Calculated properties

- hydroxylated monoclinic ZrO2(-111), with 4.5 bridging OH per nm², surface O atom (bonded to O and 3 Zr; 1.1 Å below the adsorbate-free surface's top heavy atom) beside reacted F2 (split into 2 × F (on Zr)), coverage 0.75 per nm²: r2SCAN on r2SCAN+rVV10 geometries (remark: other products may be lower; less sure, as electrons probably drifted into a level that the hole pulls down) QTAIM charge of O in the presence of the core hole, including the hole's charge -0.41 e
- amorphous SiO2 with 4.1 OH groups/nm², O atom (in C4H11O3Si; bonded to C and Si) of the adsorbed product of the step O-Si(OEt)3* + H2O → O-Si(OH)(OEt)2* + EtOH (earlier: Si(OEt)4 binds at O-H and loses OEt as EtOH), coverage 0.69 per nm²: r2SCAN on r2SCAN+rVV10 geometries (remark: one small patch, and a learned potential made the glass; the surface is metastable, as it has a lower form; the product may have lower forms) ground-state q_Bader(O) -1.39 e, QTAIM charge of O in the presence of the core hole, including the hole's charge -0.77 e, gain in QTAIM electron population of the adsorbate due to the core hole (exaggerates the charge transfer) 0.09
- bare Cu(111) slab, O atom (in OH; bonded to H, and to 3 Cu of the surface) of reacted H2O2 (split into 2 × OH (on Cu)), coverage 1.14 per nm²: r2SCAN on r2SCAN+rVV10 geometries (remark: other products may be lower) ground-state q_Bader(O) -1.25 e, QTAIM charge of O in the presence of the core hole, including the hole's charge -0.89 e, gain in QTAIM electron population of the adsorbate due to the core hole (exaggerates the charge transfer) 0.48
- monoclinic hafnium dioxide, Si–N complex (Si_{Hf}–N_{i}), charge +1: r2SCAN net atomic charge from Bader analysis for one O atom 3.9 Å from the center of the defect -1.34 e, net atomic charge from Bader analysis for one O atom 4.0 Å from the center of the defect -1.30 e, net atomic charge from Bader analysis for one O atom 4.3 Å from the center of the defect -1.34 e
- Mo(110), with half a layer of O in threefold hollows (2×1), surface O atom (bonded to 3 Mo, and to Hf of the adsorbate; 0.1 Å above the adsorbate-free surface's top heavy atom; one of 2 alike) beside intact adsorbed HfF4, coverage 0.89 per nm²: r2SCAN on r2SCAN+rVV10 geometries ground-state q_Bader(O) -1.19 e, QTAIM charge of O in the presence of the core hole, including the hole's charge -0.80 e
- hydroxylated (0001) surface of α-Al2O3 with a bridging OH density of 15.3 nm⁻², surface O atom (bonded to H and 2 Al, and to Zn of the adsorbate; donating 2 H bonds to O; level with the adsorbate-free surface's top heavy atom; one of 2 alike) beside intact adsorbed ZnCl2, coverage 0.73 per nm²: r2SCAN on r2SCAN+rVV10 geometries ground-state q_Bader(O) -1.48 e, QTAIM charge of O in the presence of the core hole, including the hole's charge -0.93 e, range of initial-state O 1s core-level shifts among like atoms (max − min) 0.18 eV
- bare Ru(0001), O atom (in C5O5W; bonded to C, and to Ru of the surface; O-C 1.25 Å, O-surface Ru 2.16 Å) of reacted W(CO)6 (split into C5O5W (on Ru) and CO (on Ru)), coverage 0.99 per nm²: r2SCAN on r2SCAN+rVV10 geometries (remark: other products may be lower) ground-state q_Bader(O) -1.11 e, QTAIM charge of O in the presence of the core hole, including the hole's charge -0.75 e, gain in QTAIM electron population of the adsorbate due to the core hole (exaggerates the charge transfer) 0.89
- MgO (Fm-3m), F on O's site next to a vacancy of Mg, charge -1, atom: O with 5 Mg at 1.98 to 2.05 Å, 2.2 Å from the defect: r2SCAN O Bader charge q (ground state) -1.64 e, Δq_Bader(O) relative to the pristine bulk 0.03 e
- beta-Si3N4 (0001) (clean surface), O atom (bonded to C, and to Si of the surface) of intact adsorbed CO, coverage 0.67 per nm²: r2SCAN on r2SCAN+rVV10 geometries (remark: the surface is metastable, as it has a lower form; less sure, as electrons probably drifted into a level that the hole pulls down) QTAIM charge of O in the presence of the core hole, including the hole's charge -0.76 e, gain in QTAIM electron population of the adsorbate due to the core hole (exaggerates the charge transfer) 0.53
- bare NiAl(110), O atom (bonded to 2 Al and Ni of the surface) of reacted CO2 (split into O (on Al and Ni) and CO (on Ni)), coverage 1.08 per nm²: r2SCAN on r2SCAN+rVV10 geometries (remark: other products may be lower) ground-state q_Bader(O) -1.51 e, QTAIM charge of O in the presence of the core hole, including the hole's charge -0.95 e, gain in QTAIM electron population of the adsorbate due to the core hole (exaggerates the charge transfer) 0.48
- a-Al2O3 with Mo(110) top and bottom electrodes, O atom (bonded to 4 Al at 1.90 to 2.06 Å; 3.7 Å into the amorphous Al2O3 from the electrode's outer plane) in a stack: r2SCAN (remark: one small model of the interface; the stack has a lower, rebuilt form) q_Bader(O) in the ground state -1.77 e, screening charge (electrons gained) on the core-hole atom in bands within roughly 1 eV of EF -0.01
- bare (0001)-oriented slab of hexagonal La2O3, surface O atom (bonded to 3 La, and to Mo of the adsorbate; 0.1 Å below the adsorbate-free surface's top heavy atom) beside the adsorbed product of the step MoO2Cl2 → MoO2Cl* + Cl*, coverage 0.83 per nm²: r2SCAN on r2SCAN+rVV10 geometries (remark: the product may have lower forms; a little less sure, as it converged slowly) QTAIM charge of O in the presence of the core hole, including the hole's charge -0.84 e